Simulation summary

GeSiS$_{3}$ (space group P2$_{1}$/c, monoclinic); a fit to the RPA's screening (on r2SCAN's bands); inverse screening length μ: 1.22 Å⁻¹
TlBF4 (space group Pnma); a fit to the RPA's screening (on r2SCAN's bands); inverse screening length μ: 1.33 Å⁻¹